Calculated properties

Within DFT (PBEsol), orthorhombic Cr$_5$C$_4$N in Amm2 is found to have a ΔH$_f$ of -0.29 eV per atom.

Sc3TaS7 in R-3 was studied in r2SCAN meta-GGA, where its ΔH$_f$ equals -1.77 eV per atom.

Li2Ag4Te3 in P-3m1 was studied in r2SCAN+D4, where its ΔH$_f$ equals -0.42 eV per atom.

Nd2O5PdPt in P4_1 was studied in r2SCAN meta-GGA, where its ΔH$_f$ equals -2.34 eV per atom.

Within r2SCAN meta-GGA, triclinic Ti$_5$WO$_{13}$ in P-1 is found to have a ΔH$_f$ of -3.09 eV per atom.

Within r2SCAN meta-GGA, orthorhombic Ba$_2$OsO$_5$ in Pnma (no spin) is found to have a ΔH$_f$ of -2.23 eV per atom.

Within r2SCAN+rVV10, InOBr in I4/m is found to have a ΔH$_f$ of -1.42 eV per atom.

orthorhombic Ge$_3$O$_3$N$_2$ in Cmc2$_1$ was studied in r2SCAN meta-GGA, where its ΔH$_f$ equals -0.92 eV per atom.

Within r2SCAN meta-GGA, SrCoN in P4/mmm is found to have a ΔH$_f$ of -0.59 eV per atom.

Within r2SCAN meta-GGA, cubic ZrRhSn in F-43m is found to have a ΔH$_f$ of -0.79 eV per atom.

Within HSEsol, YBiO3 in R3c is found to have a ΔH$_f$ of -2.44 eV per atom.

Na4Al4Si19 in I-43m was studied in r2SCAN meta-GGA, where its ΔH$_f$ equals 0.03 eV per atom.

orthorhombic CsRbMgHg$_2$Te$_4$ in Ima2 was studied in r2SCAN+rVV10, where its ΔH$_f$ equals -0.80 eV per atom.

triclinic Cs$_2$Ga$_2$O(AsO$_4$)$_2$ in P-1 was studied in r2SCAN meta-GGA, where its ΔH$_f$ equals -1.83 eV per atom.

Na3LiBe2F8 in C2/c was studied in DFT (PBEsol), where its ΔH$_f$ equals -3.02 eV per atom.

Within r2SCANh, BaPbTi2O6 in P63mc is found to have a ΔH$_f$ of -2.97 eV per atom.

monoclinic NaRuO$_2$ in C2/m was studied in SCAN, where its ΔH$_f$ equals -1.37 eV per atom.

Within r2SCAN meta-GGA, orthorhombic Sc$_4$As$_3$S in Cmmm is found to have a ΔH$_f$ of -1.75 eV per atom.

tetragonal Mg$_{11}$NiO$_{12}$ in P4/mmm was studied in r2SCAN+U, where its ΔH$_f$ equals -2.90 eV per atom.

Within r2SCAN+D4, orthorhombic LaAsS in Pnma is found to have a ΔH$_f$ of -1.93 eV per atom.

Within DFT (PBEsol), WRe3C2 in P63/mmc is found to have a ΔH$_f$ of -0.10 eV per atom.

cubic LaP in Pm-3m was studied in r2SCAN meta-GGA, where its ΔH$_f$ equals -1.41 eV per atom. Experimentally, LaP (NaCl type, Fm-3m) has a formation enthalpy of -72.2 kcal/mol.

Within r2SCAN+rVV10, hexagonal MgAuGa in P-62m is found to have a ΔH$_f$ of -0.43 eV per atom.

Within r2SCAN meta-GGA, Mg3Ti9O16 in Pm is found to have a ΔH$_f$ of -3.06 eV per atom.